Calculated properties

β-Si3N4, complex formed by a C-on-Si substitution and a C-on-Si substitution (C_Si–C_Si), charge +1, spin 1/2, about Cs symmetry, nucleus: N with 1 C at 1.46 Å and 1 Si at 1.79 Å, with the most spin by HSE06 -> isotropic hyperfine parameter A_iso of ¹⁴N 34.4 MHz, nitrogen-14 anisotropic hyperfine parameter (A∥ − a)/2 39.9 MHz, ¹⁴N quadrupole coupling constant e²qQ/h -5.51 MHz, EFG asymmetry (Vxx − Vyy)/Vzz 0.43, Voronoi spin population of the atom 0.804 electrons, s-orbital spin population in the atom's PAW sphere 0.023 electrons